- gaseous HCNH, name: iminomethyl radical: binary-encounter-Bethe (BEB) theory on G0W0 levels//ωB97X-D3(BJ) (remark: not checked against measurements) total electron ionization cross section at 70 eV 4.51 Å², total electron ionization cross section at 100 eV 4.44 Å², total electron ionization cross section at 200 eV 3.59 Å², total electron ionization cross section at 500 eV 2.13 Å², total electron ionization cross section at 1000 eV 1.30 Å²
- gaseous Mn(CF3)(CO)4, name: tetracarbonyl(trifluoromethyl)manganese: binary-encounter-Bethe (BEB) theory on G0W0 levels//ωB97X-D3(BJ) (remark: not checked against measurements) total electron ionization cross section at 70 eV 19.6 Å², total electron ionization cross section at 100 eV 20.6 Å², total electron ionization cross section at 200 eV 18.4 Å², total electron ionization cross section at 500 eV 11.9 Å², total electron ionization cross section at 1000 eV 7.54 Å²